Computed values

Crystal; System; Theory; Remark; ²H C_Q magnitude (mean of 8 sites) [MHz]; Smallest absolute ²H quadrupole coupling constant C_Q among 8 sites [MHz]; Unsigned quadrupolar coupling C_Q of the ²H nucleus, greatest value among 8 sites [MHz]; Variability (1 SD) in the magnitude of the ²H QCC (C_Q) across 8 sites [MHz]
low-density amorphous InGaZnO4 (5.24 g/cm³); hydroxyl's H at an O vacancy holding two H (charge +2); LAK on r2SCAN geometries; "such values missed their lab check, which had only other elements; a learned potential made the glass; some sites include a lasting rearrangement of the glass"; 0.263; 0.178; 0.312; 0.047